Zr₃Sb₄ (I4/mmm, no. 139) by PBEsol => electronic DOS in a window of about ±0.4 eV centered on the Fermi energy 0.523 states/eV per atom, G_VRH 57.30 GPa, VRH Young's modulus 140.5 GPa, single-crystal elastic constant C11 148.4 GPa, single-crystal elastic constant C12 90.27 GPa, single-crystal elastic constant C13 38.79 GPa